Computed values

compound; space group; system; theory; remark; result
Sb4S2Se3Te; Pm; -; HSE06+D3(BJ); doubtful; n(193 nm) 0.911
RuMo3; P21/m; at 6 GPa; r²SCAN; -; "longest Mo bond length in the first coordination shell 2.969 Å; relative volume variation -2.134 %"